First-principles data

rock salt-type ZnO:Li,Al (8.33% Li, 8.33% Al, relative to all cations), zero pressure, one Zn₄₀Li₄Al₄O₄₈ SQS by r²SCAN (remark: not checked against measurements) -> a-axis lattice constant 4.233 Å